| formula | space group | case | method | cell spin magnetic moment [μB] | highest spin moment of any atom [μB] |
|---|---|---|---|---|---|
| zinc blende BeSe | F-43m | Bi_Be center, 1 in 27 | DD-PBE0 | 1 | 0.226 |
| orthorhombic Gd3AlO6 (gadolinium aluminum oxide) | Cmc21 | Cu_i^0 center, 40-atom cell | MS-PBEl | 85 | 6.914 |